DFT results

bixbyite In2O3 in #206, missing indium atom complexed with an interstitial hydrogen atom, charge -1, spin 1/2, on the In site with 6 O at a mean 2.19 Å, about C1 symmetry, nucleus: In with 6 O at 2.06 to 2.29 Å, 2.29 Å from the atom with the most spin
functional: DD-PBE0 on HSE06 geometries
remark: this charge is never the stable one; the sign means little, as η is near 1
¹¹⁵In nuclear quadrupole coupling constant: 198 MHz

InGaZnO4 in #10, interstitial fluorine atom complexed with an interstitial fluorine atom, Ga and Zn ordered in rows, charge -1, spin 1/2, about Cs symmetry, nucleus: In with 6 O at 2.14 to 2.24 Å, 3.12 Å from the atom with the most spin
functional: r2SCAN on HSE06 geometries
remark: this charge is never the stable one; the sign means little, as η is near 1
¹¹⁵In nuclear quadrupole coupling constant: 161 MHz